DFT results

- YZnAsO [No. 129]: r2SCAN+rVV10 E_f -2.1 eV/atom
- RbAu2Ge2 [No. 63]: DFT (PBE) E_f -0.2 eV/atom
- double perovskite Cs2NaYBr6: r2SCAN meta-GGA E_f -2.1 eV/atom
- Sr3ScRhO6 [No. 167]: DFT-LDA E_f -3.0 eV/atom
- GdCuSi [No. 187]: r2SCAN meta-GGA E_f -0.7 eV/atom
- CsKGeO3 [C2/m]: r2SCAN meta-GGA E_f -1.9 eV/atom
- Sc3Ni5 [No. 65]: r2SCAN meta-GGA E_f -0.4 eV/atom
- ZnMoO4·H2O [No. 70]: r2SCAN meta-GGA E_f -1.6 eV/atom
- Sr2AlNbO6 [P-3m1]: r2SCAN meta-GGA E_f -3.2 eV/atom
- Bi2CuFeO6 [No. 146]: r2SCAN meta-GGA E_f -1.2 eV/atom
- tetragonal Mo2B [I4/mcm]: DFT (PBE) E_f -0.3 eV/atom [measured: formation enthalpy = -25.5 kcal/mol, or -0.369 eV/atom (298 K)]
- alpha-SnS [Pnma]: r2SCAN+rVV10 E_f -0.5 eV/atom [measured: formation enthalpy = -100 kJ/mol (298 K)]
- K3CuO [No. 221]: r2SCAN+rVV10 E_f -0.5 eV/atom
- NpPd2Si2 [I4/mmm]: r2SCAN meta-GGA E_f -0.8 eV/atom
- ZnIn2Te2O10 [No. 60]: HSE06+D3 E_f -1.3 eV/atom
- Gd5Ni2 [No. 15]: r2SCAN meta-GGA E_f -0.2 eV/atom
- KBi2F7 [No. 166]: r2SCAN meta-GGA E_f -2.7 eV/atom
- Y6WO12 [R-3]: r2SCAN meta-GGA E_f -3.6 eV/atom [measured: formation enthalpy = -6694 kJ/mol, or -3.6515 eV/atom]
- BaCaO2 [Pnma]: r2SCAN meta-GGA E_f -2.9 eV/atom
- FeB-type MnB [Pnma]: r2SCAN meta-GGA E_f -0.5 eV/atom [measured: formation enthalpy = -75.3 kJ/mol (298 K)]
- potassium trichlorostannate [No. 19]: r2SCAN+rVV10 E_f -1.7 eV/atom
- Pt2Ag7 [No. 164]: r2SCAN+rVV10 E_f 0.0 eV/atom
- LaBr2F [No. 194]: r2SCAN+D3 E_f -3.1 eV/atom
- CaHg2F6 [No. 71]: r2SCAN+rVV10 E_f -2.5 eV/atom
- BaPbTi2O6 [No. 25]: r2SCAN meta-GGA E_f -3.0 eV/atom
- ordered Mg0.5Zn0.5CrO4 [No. 12]: r2SCAN meta-GGA E_f -2.0 eV/atom
- Tl2SrTa2O7 [No. 139]: r2SCAN meta-GGA E_f -2.7 eV/atom
- copper(I) hydride [No. 186]: r2SCAN meta-GGA E_f 0.1 eV/atom [measured: formation enthalpy = 5.1 kcal/mol (298 K)]
- Th3Si5Te [No. 40]: r2SCAN+rVV10 E_f -0.7 eV/atom
- AcOSe [No. 64]: r2SCAN meta-GGA E_f -2.8 eV/atom
- CsSiN2H [No. 64]: r2SCAN+rVV10 E_f -0.8 eV/atom
- CsLa5H5S4 [No. 160]: r2SCAN meta-GGA E_f -1.5 eV/atom